Formula & Case & Functional & Remark & Result \\
\hline
bare (100) surface of ZrN & ordered monolayer of the phosphonic acid C4H11O3P (R-PO(OH)2 → RPO3H* + ½ H2, R = butyl), molecules packed at 4.77 per nm², 1 to a cell & optB88-vdW on rev-vdW-DF2 geometries & not checked against measurements & per-molecule reaction energy ΔEr (from the uncoated surface and gaseous reactant, ΔEr < 0 favorable) -4.50 eV \\
bare Ag(111) & ordered monolayer of the phosphonic acid C6H7O3P (R-PO(OH)2 → RPO3* + H2, R = phenyl), 4.63 molecules per nm², 2 per cell & BEEF-vdW on rev-vdW-DF2 geometries & not checked against measurements & per-molecule reaction energy ΔEr (from the uncoated surface and gaseous reactant, ΔEr < 0 favorable) 0.50 eV; substrate work function before coating 4.65 eV \\